[r2SCAN] intermetallic CrFe2Rh(001) surface in I4/mmm, outermost layer CrRh, subsurface 2 Fe: work function = 4.24 eV
[r2SCAN] intermetallic MnGaAl(101) surface in P4_2/mmc, outermost layer Mn, subsurface 2 Al: work function = 4.19 eV
[r2SCAN] NbFeP (niobium iron phosphide) in Pnma, (100) surface plane, outermost layer a half-occupied layer of Nb, subsurface Fe: work function = 3.81 eV
[r2SCAN] orthorhombic Y3Ge5(101) surface, outermost layer Ge, subsurface Ge and Ge: work function = 4.00 eV
[r2SCAN] C14 Laves phase Mg2Cu3Si(0001) surface, outermost layer a half-occupied layer of Mg, subsurface 3 Cu: work function = 3.76 eV
[r2SCAN] intermetallic ThRhSn(11-21) surface in P-62m, outermost layer RhSn, subsurface Th: work function = 3.97 eV
[r2SCAN] Hf2Ni3Rh3 in Pmmm, (112) surface, ending in Hf2Ni3Rh3 over Hf2Ni3Rh3: work function = 4.57 eV
[r2SCAN] Sr2RhIrO6 (strontium rhodium iridium oxide) in C2/m, (001) surface plane, outermost layer a half-occupied layer of SrO, subsurface O and Ir: work function = 2.53 eV
[r2SCAN] intermetallic TbAuIn(10-10) surface in P-62m, outermost layer TbAuIn, subsurface In: work function = 3.97 eV
[r2SCAN] EuAl2Ge (europium aluminum germanide) in Pnma, (001) surface plane, outermost layer Al, subsurface EuGe: work function = 4.03 eV
[r2SCAN] ScNiP (scandium nickel phosphide) in Pnma, (210) surface plane, outermost layer P, subsurface Sc: work function = 3.77 eV
[r2SCAN] Sc3As2Te(10-11) surface in P6_3/mmc, outermost layer Sc, subsurface As, Te (out of AsTe), 2 Sc (out of 3 Sc), Sc, As (out of AsTe) and As: work function = 2.79 eV